DFT results

compound, case, theory, remark, result
SiH3CH3 adsorbed on Si-terminated Mo3Si(110) precovered with 3.0 CO per nm², 1.35 nm² cell, r2SCAN+rVV10//rev-vdW-DF2, the same calculation in rev-vdW-DF2 missed its lab check on clean surfaces, binding energy to the surface (negative if bound) -1.51 eV; shift in adsorption energy vs. the clean surface (positive if weaker) 0.03 eV
"B₂H₆ on hydroxyl-covered β-Ga₂O₃(010), terminal OH density 5.8 nm⁻², bridging OH density 5.8 nm⁻²", "coverage 0.73 × 10¹⁴ cm⁻², molecular state", HSE06-D3//r2SCAN+rVV10, not checked against measurements, ΔE_ads (negative means binding) -0.40 eV
"SiMe3(NMe2) adsorbed on GaAs(110), with one OH on each top Ga and one H on each top As", "coverage 0.74 per nm², intact", HSE06-D3//r2SCAN+rVV10, "not checked against measurements; the surface is metastable, as it has a lower form; at best metastable, as a reacted form is lower in r2SCAN+rVV10", ΔE_ads (negative means binding) -0.79 eV
Al(N(CH₃)₂)3 on the Al/Ru-terminated RuAl(110) surface, -, RPBE//rev-vdW-DF2, the same calculation in rev-vdW-DF2 missed its lab check, "binding energy to the surface (negative if bound) -0.65 eV; E_form using solid Al and CH₄, NH₃ and H₂ gases as references 5.81 eV"
SiH₂I₂ adsorbed on the N(CH₃)₂-precovered Si-terminated NbSi₂(10-12) surface (3.9 N(CH₃)₂/nm²), periodic surface cell of 1.53 square nanometres, rev-vdW-DF2, this method missed its lab check on clean surfaces; an adsorbed state may be short-lived; it may split as it lands, binding energy to the surface (negative if bound) -0.38 eV
"MeOH adsorbed on hydroxylated tetragonal SrTiO3(001), SrO-ended, with 3.3 OH that bridge two Sr and 3.3 lattice OH per nm²", "coverage 0.83 per nm², intact", r2SCAN+rVV10, "not checked against measurements; the real surface's reconstruction is left out; the surface is metastable, as it has a lower form", ΔE_ads (negative means binding) -1.09 eV
O₃ adsorbate on a clean ZrN(100) substrate, "coverage 0.73 × 10¹⁴ cm⁻², molecular state", rev-vdW-DF2, "the same calculation in r2SCAN+rVV10 missed its lab check; the program warned about an electronic state; at best metastable, as a reacted form is lower in r2SCAN+rVV10", ΔE_ads (negative means binding) -5.27 eV
H₂ on Si-terminated tetragonal WSi₂(112) with 9.6 preadsorbed N atoms per nm², periodic surface cell of 1.24 square nanometres, r2SCAN+rVV10//rev-vdW-DF2, the same calculation in rev-vdW-DF2 missed its lab check on clean surfaces; the surface itself rearranges; the layer rearranges into a lower form than its reference; may include a further rebuilding of the surface, binding energy to the surface (negative if bound) -0.10 eV; shift in adsorption energy vs. the clean surface (positive if weaker) -0.04 eV
CH3CH(CH3)OH adsorbed on Rh(111) precovered with 2.5 Me-amd per nm², "1.57 nm² cell, Me-amd: N,N'-dimethylacetamidinate", optB88-vdW//rev-vdW-DF2, the same calculation in rev-vdW-DF2 missed its lab check on clean surfaces, binding energy to the surface (negative if bound) -1.01 eV
Si₂H₆ adsorbed on the PF₃-precovered Si-terminated NiSi₂(111) surface (1.7 PF₃/nm²), periodic surface cell of 1.15 square nanometres, rev-vdW-DF2, this method missed its lab check on clean surfaces, binding energy to the surface (negative if bound) -0.42 eV; shift in adsorption energy vs. the clean surface (positive if weaker) -0.06 eV
(dimethylamino)silane (DMAS) adsorbed on the bare GaP(110) surface, "coverage 0.80 × 10¹⁴ cm⁻², molecular state", RPBE-D3//r2SCAN+rVV10, the same calculation in r2SCAN+rVV10 missed its lab check, ΔE_ads (negative means binding) -0.72 eV
"ZrCl4 adsorbed on Si(111), with one OH on each top Si atom", "coverage 0.87 per nm², intact", HSE06-D3//r2SCAN+rVV10, "not checked against measurements; an idealized termination; at best metastable, as a reacted form is lower in r2SCAN+rVV10", ΔE_ads (negative means binding) -1.16 eV
MoO₂Br₂ on Si-terminated tetragonal MoSi₂(112) with 7.3 preadsorbed H atoms per nm², periodic surface cell of 1.24 square nanometres, optB88-vdW//rev-vdW-DF2, "the same calculation in rev-vdW-DF2 missed its lab check on clean surfaces; the surface itself rearranges; the layer rearranges into a higher form than its reference, and a lower one may exist", binding energy to the surface (negative if bound) -2.91 eV
GaEt3 adsorbed on amorphous HfO2 with 6.7 F per nm², "coverage 0.84 per nm², intact", RPBE-D3//r2SCAN+rVV10, "not checked against measurements; one small patch, and a learned potential made the glass; the surface is metastable, as it has a lower form", ΔE_ads (negative means binding) -1.15 eV
Co(acac)3 adsorbed on Si-terminated CoSi2(111) precovered with 6.1 H per nm², "1.49 nm² cell, acac: acetylacetonate", RPBE//rev-vdW-DF2, the same calculation in rev-vdW-DF2 missed its lab check on clean surfaces, binding energy to the surface (negative if bound) 1.85 eV; shift in adsorption energy vs. the clean surface (positive if weaker) 0.32 eV
HCOOH adsorbed on a free monolayer of h-BN, "coverage 0.74 per nm², intact", r2SCAN+rVV10, not checked against measurements, ΔE_ads (negative means binding) -0.28 eV